At the r²SCAN level, Si in P6₃/mmc, #194 shows a frequency of the lowest Γ-point optical mode (negative values denote imaginary frequencies) of -92.78 cm-1.

According to GGA-PBEsol, MgZn3O4 in P3m1 has a V/N of 11.8 Å³/atom.

According to GGA-PBE, vacancy-ordered double perovskite Rb₂TeCl₆ in Fm3̄m, #225 has a cell length a of 10.52 Å, a density of 2.915 g cm⁻³ and a ⟨d_NN⟩ of 2.818 Å. Experimentally, it has a = 10.257 Å (K2PtCl6 type, 298 K, X-ray powder diffraction) and a density of 3.15 g/cm³ (K2PtCl6 type, 298 K, pycnometry).

According to GW (G0W0@PBE), NaZnP (sodium zinc phosphide) in P4/nmm, #129 (+3% [001] uniaxial strain) has a theoretical smallest valence-to-conduction band gap at the same k-point of 1.585 eV.

According to r²SCAN, Mg₃Sc intermetallic in P6₃/mmc, #194 has a V/N of 25.7 Å³/atom.

According to r²SCAN+rVV10, ScInGeS in P3m1, #156 has a frequency of the lowest Γ-point optical mode (negative values denote imaginary frequencies) of 75.40 cm-1.

According to r²SCAN0, SiSSe in P3m1 (+0.75% shear strain between [1-100] and [0001]) has a theoretical energy gap of 2.22 eV.

According to GGA-PBEsol, 4H-ZnSe (+2.4% equibiaxial strain in (0001)) has a cell length a of 4.079 Å, a c-axis length of 12.86 Å, a density of 5.175 g cm⁻³, a ⟨d_NN⟩ of 2.449 Å, a distance from selenium to the closest atom in its first coordination shell of 2.446 Å and a distance from Se to its farthest first-shell neighbor of 2.477 Å. Experiment gives unstrained ZnSe (zincblende, F-43m) a density of 5.262 g/cm³.

At the optB86b-vdW level, NbTi₃O₈ (niobium titanium oxide) in P6₃mc, #186 (remark: doubtful: it includes the strain energy of another functional's geometry) shows an E − E(C2/m) of 85.40 meV/atom.

According to PBE0@PBE, LiNaClBr in R3m, #160 (+3% biaxial strain in (0001), no Poisson relaxation) has a theoretical smallest valence-to-conduction band gap at the same k-point of 6.282 eV.

At the DFT-LDA level, tetragonal SrTiO₃ (-1% equibiaxial strain in (001)) shows a frequency of the lowest Γ-point optical mode (negative values denote imaginary frequencies) of 57.37 cm-1.

At the GGA-PBE level, CaCdSSe in Pmm2, #25 shows a bulk modulus of 41 GPa.

At the DFT-LDA level, Hf₂ZrNbO₈ (hafnium zirconium niobium oxide) in P4̄m2, #115 (remark: doubtful) shows an electronic DOS in a window of about ±0.4 eV centered on the Fermi energy of 0.262 states/eV per atom.

At the r²SCAN level, MnCoPt₃Ni₃ intermetallic in P4̄m2, #115 shows an electronic DOS in a window of about ±0.2 eV centered on the Fermi energy of 1.180 states/eV per atom, a spin polarization near E_F of 14.15 % and a largest atomic spin magnetic moment of 3.611 μ_B.

According to GGA-PBE, AlB2-type ScB₂ (6 GPa) has a ρλ figure of merit for basal-plane transport of 9.181 10⁻¹⁶ Ω m² and a c-axis resistivity–mean free path product of 11.30 10⁻¹⁶ Ω m².

According to GGA-PBEsol, AgCuBr2 in P3m1 has a hole effective mass (harmonic mean over directions) of 0.396 mₑ, a G_H of 6.61 GPa, a Hill-averaged Young's modulus of 18.87 GPa, an elastic stiffness constant C11 of 47.70 GPa and an elastic stiffness constant C12 of 35.31 GPa.

According to GGA-PBE, VMo2N3 in P63/mmc has a V/N of 9.7 Å³/atom.

According to r²SCAN+rVV10, WZrSe4 in P3m1 has a V/N of 23.2 Å³/atom.

According to SevenNet-0+D3(BJ) (machine-learned potential), HfPtS₄ (hafnium platinum sulfide) in P2/m, #10 (+1.5% equibiaxial strain in (100)) (remark: without LO-TO splitting) has a highest phonon wavenumber at q = 0 (without LO–TO splitting) of 336 cm-1.

At the GGA-PBEsol level, Al₂PAs in R3m, #160 (+1% biaxial strain in (0001), no Poisson relaxation) shows a theoretical smallest valence-to-conduction band gap at the same k-point of 2.037 eV.

At the GGA-PBE level, KYCr₂O₆ (potassium yttrium chromium oxide) in P4/mmm, #123 (cell parameters taken from RbYCr₂O₆) shows a theoretical energy gap of 0.00 eV.

At the GGA-PBEsol level, a 2D form of ScNbSe₂Te₂ shows an electronic DOS in a window of about ±0.2 eV centered on the Fermi energy of 0.364 states/eV per atom.

According to MACE-MPA-0 (machine-learned potential), LiBTe2 in R3m has a V/N of 23.5 Å³/atom.

At the GGA-PBE level, Mg₅ZnO₆ (magnesium zinc oxide) in C2/m, #12 shows a V/N of 9.7 Å³/atom.